Simulation summary

crystal & symmetry & theory & γ (r2SCAN) [mJ/(mol K²)] \\
\hline
thallium palladium telluride Tl$_2$PdTe$_3$ & P-3m1 & r2SCAN with the coupling to phonons & 12.22 \\
Mg$_3$GeN & Pm-3m & r2SCAN with the coupling to phonons & 12.67 \\
scandium molybdenum boride ScMo$_2$B$_6$ & R-3m & r2SCAN with the coupling to phonons & 5.50 \\
titanium technetium antimonide TiTcSb & I4/mmm & r2SCAN with the coupling to phonons & 5.88 \\
calcium rhodium hydride Ca$_4$Rh$_3$H$_{12}$ & Im-3m & r2SCAN with the coupling to phonons & 6.64 \\
Mo-Cu-Be compound Mo$_2$CuBe$_3$ & R-3m & r2SCAN with the coupling to phonons & 8.09 \\
LaRhH3 & Pm-3m & r2SCAN with the coupling to phonons & 5.84 \\
copper zinc antimonide CuZnSb & F-43m & r2SCAN with the coupling to phonons & 2.56 \\
thallium selenide Tl$_7$Se$_8$ & Fm-3m & r2SCAN with the coupling to phonons & 22.69 \\
copper selenide CuSe$_2$ & Pa-3 & r2SCAN with the coupling to phonons & 6.56 \\
lanthanum iodide LaI & P6$_3$/mmc & r2SCAN with the coupling to phonons & 2.60 \\
ruthenium rhodium arsenide RuRhAs$_2$ & Pmn2$_1$ & r2SCAN with the coupling to phonons & 3.50 \\
Ir$_3$Hf$_3$GeSi$_2$ & P-62m & r2SCAN with the coupling to phonons & 13.59 \\
iridium arsenide IrAs$_2$ & Pa-3 & r2SCAN with the coupling to phonons & 17.90 \\
La-Dy-Al-Sn compound La$_{10}$Dy$_2$Al$_3$Sn & P4/mmm & r2SCAN with the coupling to phonons & 127.25 \\
lanthanum thallium hydride La$_2$TlH$_2$ & I4/mmm & r2SCAN with the coupling to phonons & 5.49 \\